First-principles data

With r2SCAN+rVV10 with HSE06 band edges, we obtain for Pnma PdSi(011)/I41/a BaMoO4(101) (remark: this method failed a lab check: a barrier's change between two metals on one substrate) an n-type Schottky barrier height of 0.60 eV and a p-type Schottky barrier height of 4.93 eV.
Calculations on amorphous Al2Si2O7 on 4H-SiC with r2SCAN with hybrid band edges (remark: a learned potential made the glass) yield a VBO (barrier for holes) of 3.545 eV.
With r2SCAN with HSE06 band edges, we obtain for IrRu on a-HfSiO4 (remark: a learned potential made the glass; doubtful) a p-type Schottky barrier height of 4.015 eV.
Calculations on Fddd TiSi2(111) on Fm-3m MnSe(100) with r2SCAN+rVV10 with HSE06 band edges (remark: this method failed a lab check: a barrier's change between two metals on one substrate) yield an n-type Schottky barrier height of 1.56 eV and a p-type Schottky barrier height of 0.64 eV.